Calculations on the reaction SiH4(g) → SiH3* + H* (dissociative adsorption; SiH3 goes to the Ge atom and H to the Ga atom) at the two atoms of one dimer (bare Ge and bare Ga) on clean germanium (001) surface with a 2×1 reconstruction (slab model with a 2.56 nm² lateral cell) with r2SCAN+rVV10 yield a d_Si-Ge (new bond, final state) of 2.37 angstrom and a d_H-Ga (new bond, final state) of 1.55 angstrom.

With r2SCAN+rVV10, we obtain for the reaction SiCl2(g) → SiCl2* (addition to dangling bonds; the Si atom bridges the two sites) at the two atoms of one dimer (bare Ge and bare Ge) on Ge(001)-(2×1):H surface, apart from the reacting sites (slab model with a 2.56 nm² lateral cell) a length of the shorter of the two newly formed Si–Ge bonds in the product of 2.35 angstrom and a bond length d_Si–Ge in the reaction product (longer of two new bonds) of 2.35 angstrom.